First-principles data

r2SCAN ΔSCF on r2SCAN+rVV10 geometries gives an O atom (bonded to C and Hf) of intact adsorbed Hf(OMe)4 on pristine tungsten (110) substrate (at a coverage of 0.88/nm²) (remark: its lab check passed, but had no case like this) an EB(O 1s) (EF = 0, calibrated to one experimental line) of 531.44 eV. DFT (PBEsol) gives TiO2 crystallized in the anatase phase (film with +1% equibiaxial strain in the (101) plane, C2/m symmetry, axes labeled as in undistorted anatase) (remark: the same calculation in PBEsol on the r2SCAN+rVV10 structure missed its lab check) an electronic dielectric constant along a of 6.96, an ε∞ (E ∥ b) of 6.76 and an electronic (ion-clamped) permittivity along c of 6.29. r2SCAN meta-GGA predicts that a Ga atom (bonded to 4 O; 3.26 Å from the defect) at interstitial H (charge +1; as a hydroxyl; nearest metals In at 2.6 Å, In at 2.7 Å, In at 2.7 Å, In at 3.0 Å and Ga at 3.0 Å) in a-In-Ga-O (cation ratio In:Ga = 1:1) (remark: not checked against measurements; a learned potential made the glass; includes a lasting rearrangement of the glass; without the cell's charged background, about 0.2 eV higher per unit of positive charge; with the core hole its sign may differ) has a Ga 1s binding energy shift without final-state effects, relative to the Ga average in the defect-free film of -0.34 eV and a Ga 1s BE shift (initial state only, same atom, defective minus pristine) of 0.06 eV. HSE06 on r2SCAN geometries predicts that an O atom (bonded to 2 Ga and 1 Zn; 3.12 Å from the defect) at interstitial H (charge -1; as H on metal; nearest metals Zn at 1.7 Å, Ga at 1.7 Å, Zn at 3.1 Å, Ga at 3.2 Å and Zn at 3.2 Å) in a-Ga-Zn-O (cation ratio Ga:Zn = 5:1) (remark: such values missed their lab check; a learned potential made the glass; usually not the lowest form at this charge; includes a lasting rearrangement of the glass) has a ¹⁷O quadrupolar coupling constant C_Q of 5.78 MHz. optB88-vdW on rev-vdW-DF2 geometries gives an ordered monolayer of the alkene C20H40 (Ge-H* + R-CH=CH2 → Ge-CH2CH2R*, R = octadecyl) on Ge(100)-(2×1), with one H on each dimer atom (3.13 molecules per nm², 1 per cell) (remark: this kind of calculation missed its lab check; such changes were mostly too negative) a work function shift ΔΦ on coating (vacuum-level step, excluding band bending) of -0.69 eV. rev-vdW-DF2 gives CH2CHC on Mo(321) a d_min(C–Mo), adsorbate C to surface Mo of 2.14 Å, a d_min(H–Mo), adsorbate H to surface Mo of 2.10 Å, a maximum C–C bond distance in the adsorbate of 1.45 Å and a longest C–H bond in the adsorbed species of 1.14 Å. HSE06 hybrid DFT predicts that the hydrogen interstitial complexed with an oxygen-for-nitrogen substitution (H_i–O_N) in wurtzite AlN [#186] (charge +1, spin 1/2, about Cs symmetry, nucleus: O with 4 Al at 1.93 to 1.98 Å, part of the defect, 2.32 Å from the atom with the most spin) (remark: this charge is never the stable one) has an isotropic ¹⁷O HFCC of -16.0 MHz, an axial component of the ¹⁷O hyperfine tensor, (A∥ − A_iso)/2 of -4.52 MHz, a CQ(¹⁷O) of 0.30 MHz, a η of 0.18, a spin-up minus spin-down electron count in the atom's Voronoi cell of 0.025 electrons and a s-orbital spin population in the atom's PAW sphere of 0.002 electrons. RPBE//rev-vdW-DF2 predicts that the reaction Al(C2H5)2* + TaF5* → Al(C2H5)2F* + TaF4* on Al-terminated Al3Ta(110) has an activation energy Ea (reference: reactants adsorbed separately) of 0.16 eV. B3LYP-D4/C-PCM gives the second transition state in the aqueous cleavage of the Si-H bond of SiH(GeH3)2-H (a cluster model of SiGe) by HF2⁻ (3 further explicit waters, etchant at 1 mol/L, associative path; at this point: Si-H breaks and H transfer) an internuclear distance of the scissile Si–H bond to the leaving group of 1.838 Å and a modulus of the imaginary frequency ωi of 310 cm-1. r2SCAN+rVV10 predicts that monoclinic (P21/c) HfO2 with Gd on 12.5% and Ge on 6.25% of cation sites and compensating vacancies on 3.12% of O sites (zero external stress, random alloy modelled by one Hf26Gd4Ge2O62 SQS) (remark: not checked against measurements; a more distorted form of the stress-free monoclinic phase is lower) has a short lattice constant of the pseudocubic cell of 5.125 Å, an intermediate pseudo-cubic cell parameter of 5.167 Å and a length of the longest pseudocubic cell edge of 5.346 Å. rev-vdW-DF2//r2SCAN+rVV10 predicts that the reaction O-TaCl4* + H2O → O-TaCl3(OH)* + HCl (co-reactant's ligand exchange; following O-H* + TaCl5 → O-TaCl4* + HCl; the grafted Ta is bonded to one O and one OH of the surface) on OH-covered a-InGaZnO4 with 6.9 OH nm⁻² (1.16 nm² surface cell) (remark: r2SCAN+rVV10 missed its lab check on barriers; a higher saddle may lie on the way; one patch of a glass that a learned potential made; other bonds change too) has a transition-state energy relative to the adsorbed state of 1.10 eV and an effective energy barrier including the desorption step (largest climb from any state to any later state) of 1.10 eV. HSE06 on r2SCAN geometries predicts that an O vacancy (charge +1; the missing O was bonded to 1 Ga and 2 Zn; nearest metals Zn at 1.7 Å, Ga at 1.9 Å, Zn at 2.5 Å, Zn at 3.4 Å and Zn at 3.4 Å) in amorphous Ga-Zn oxide (Ga:Zn = 1:2) (remark: not checked against measurements; a learned potential made the glass; this form is never the stable one in HSE06) has an overall ESR hyperfine broadening from In, Ga and H nuclei (standard deviation σ) of 22.4 mT, a standard deviation of the full EPR spectrum due to In, Ga and H hyperfine splittings excluding the largest-contributing nucleus of 0.2 mT and a spin participation ratio (as a fraction of a cell of about 160 atoms) of 0.046. LAK on r2SCAN geometries predicts that an O atom (bonded to 2 In, 1 Ga and 1 Zn; 3.52 Å from the defect) at interstitial H (charge +1; as a hydroxyl; nearest metals Zn at 2.4 Å, In at 2.7 Å, Ga at 2.8 Å, In at 2.8 Å and Zn at 3.0 Å) in amorphous In-Ga-Zn oxide (In:Ga:Zn = 5:1:3) (remark: such values missed their lab check; a learned potential made the glass) has a ¹⁷O quadrupolar coupling constant C_Q of 3.38 MHz. CCSD(T)//ωB97X-D3(BJ) gives the gas-phase ion-pair formation e⁻ + SiCl2(NMe3) → SiCl2⁻ + NMe3⁺ + e⁻ (remark: not checked against measurements) a thermodynamic threshold (T = 0 K) of 7.87 eV. HSE06 on r2SCAN geometries gives the 108 O atoms in amorphous In-Ga oxide (In:Ga = 1:2) (defect-free, quenched sample 2) (remark: such values missed their lab check; a learned potential made the glass) a mean absolute C_Q(¹⁷O) (all sites) of 4.65 MHz, a mean abs(C_Q) of ¹⁷O (82 sites, O–metal CN = 3) of 5.28 MHz and a mean abs(C_Q) of ¹⁷O (24 sites, O–metal CN = 4) of 2.42 MHz. B2GP-PLYP-D3(BJ)//ωB97X-D3(BJ) gives electron-induced dipolar dissociation (DD) of an isolated Ga(OSiH3) molecule into Ga⁺ and [SiH3O]⁻ (remark: not checked against measurements) a thermodynamic threshold (T = 0 K) of 7.89 eV. scalar-relativistic LDA gives an isolated K⁰–K⁰ atom pair (lowest electronic state found, head-on collision, vs. center-of-mass energy) (remark: not checked against measurements) a r_min at 1 eV of 2.316 Å, a r_min at 3 eV of 2.015 Å, a r_min at 10 eV of 1.671 Å, a r_min at 30 eV of 1.343 Å, a r_min at 100 eV of 0.980 Å and a r_min at 300 eV of 0.724 Å. rev-vdW-DF2 predicts that a 2-atom W nanocluster on the Si(100)-(2×1) surface whose dimer atoms are each terminated by one H (putative global minimum, including any reaction with the surface) (remark: the same calculation in r2SCAN+rVV10 missed its lab check; an atom lies within the surface; includes the cost of raising sunken adatoms to the surface; it reacts with the surface, and a lower structure may well be missing) has an Eb/n relative to isolated adatoms (positive = attractive) of 1.34 eV. r2SCAN+rVV10 predicts that t-phase ZrO2 (space group P42/nmc) with 6.25 cation% Sc and 6.25 cation% V (zero external stress, random alloy modelled by one Zr28Sc2V2O64 SQS) (remark: this method missed its lab check; the cell is held, and may deform if free) has a direction-averaged clamped-strain static permittivity of 40.6, a smallest eigenvalue of the static εr tensor at zero strain change of 21.7, an intermediate principal low-frequency dielectric constant at constant strain, ionic plus electronic of 43.7 and a largest principal static dielectric constant at fixed strain of 56.6. r2SCAN+rVV10 predicts that an unsupported 8-cation-layer HfO2 (-111) slab cleaved from the monoclinic P21/c phase (4 H2O adsorbed on each surface per 44 Å² cell) (remark: not checked against measurements; some molecules are loosely bound and turn easily; sensitive to the arrangement of H; the k-mesh can miss a band edge) has a mean electron affinity χ of the two faces, referenced to the bulk conduction band minimum of 0.92 eV. HSE06-D3(BJ)//r2SCAN+rVV10 predicts that the reaction SiH2CH3* + H* → SiH2* + CH4(g) (elimination from an adsorbed fragment; the group's CH3 leaves with the other site's H) at two bonded surface atoms (Ge-SiH2CH3 and Ge-H) on (110)-oriented Si with an otherwise H-saturated surface (1.25 nm² supercell) (remark: not checked against measurements) has an activation barrier (from the start of the path) of 2.58 eV. optB88-vdW//rev-vdW-DF2 gives BN on Ni-terminated δ-Ni2Si(100), indexed with b < a < c (remark: the same calculation in rev-vdW-DF2 missed its lab check) an energy of formation from BH3(g), NH3(g) and H2(g) of -0.61 eV. r2SCAN with semicore states gives an O atom (bonded to 3 In and 1 Zn at 1.91 to 2.25 Å) in amorphous multicomponent oxide with In, Ga and Zn cations in a mole ratio of 1:1:2 (defect-free, melt-quenched sample 5) (remark: such values missed their lab check; a learned potential made the glass) a ¹⁷O quadrupolar coupling constant C_Q of -0.81 MHz. RPBE + defect scattering theory predicts that W on Rh's site in Rh [Fm-3m] has a dρ_0/dc (c → 0) of 2.19 μΩ cm per at.%.